DFT results

Within DFT (PBEsol), YbGaO3 (Pnma) (remark: doubtful: a missing or small moment may come from starting with too little spin, or none) is found to have a formation energy of -2.44 eV per atom.
InSbSTe2 (Imm2) was studied in r2SCAN meta-GGA (remark: doubtful: it relaxed to a cell whose proportions differ from the given one's by over 8%), where its formation energy equals -0.13 eV per atom.